| formula | symmetry | functional | bulk modulus K [GPa] |
|---|---|---|---|
| orthorhombic WMoSe3Te | Pmn21, #31 | PET-OMAD-S+D3(BJ) (machine-learned potential) | 70 |
| orthorhombic PtCuSn2 | Pnnm, #58 | MACE-MPA-0 (machine-learned potential) | 98 |
| monoclinic FeNiS4 | P2/m, #10 | MACE-MPA-0 (machine-learned potential) | 125 |
| Cd10SeSTe8 | Cm | Stillinger-Weber (force field) | 45 |